We ran DFT (r2SCAN) on the (109) surface of Sr7Bi2F10 (space group I4/mmm) and found that its work function Φ is 2.53 eV.